Simulation summary

| compound | system | method | remark | reactive adsorption energy from the gas (negative if exothermic) [eV] |
|---|---|---|---|---|
| Zr(NEtMe)4 adsorbed on Si(100)-(2×1), with one OH and one H on each dimer, and every OH on the same side of the row | coverage 0.42 per nm², reacted: ZrC12H33N4 (with H from the surface, on O) | rev-vdW-DF2//r2SCAN+rVV10 | not checked against measurements; other products may be lower | -2.30 |